* S4 Sn1 Ti1 in P2221, orthorhombic, superlattice with a 2 + 2 repeat: r²SCAN calculated electronic band gap 1.86 eV
* PdCuTe2Se2 in P2, 2 + 2 superlattice: SevenNet-0 (machine-learned potential) cell volume per atom 22.9 Å³ per atom
* MnRu2Sb in P4/mmm: AM05 net magnetic moment μ 0.98 Bohr magnetons per atom
* C2 Nb1 Sc1 in P63/mmc, hexagonal: LDA calculated electronic band gap 0.00 eV
* ordered CsSn0.5Ge0.5I3 in Fm-3m, cubic, superlattice with a 1 + 1 repeat: LAK (remark: doubtful: it includes the strain energy of another functional's geometry) E_form -1.10 eV atom⁻¹
* α-cristobalite GeO2 in P41212: GGA-PBEsol hole conductivity effective mass (directional harmonic mean) 2.703 m0
* ordered Sc2Zr0.5Ti0.5O in P-3m1, trigonal, superlattice with a 2 + 2 repeat: r²SCAN cell volume per atom 16.8 Å³ per atom
* Au1 Mg1 Pt1 Ta1 in P4mm, tetragonal, superlattice with a 3 + 3 repeat: HSE calculated electronic band gap 0.00 eV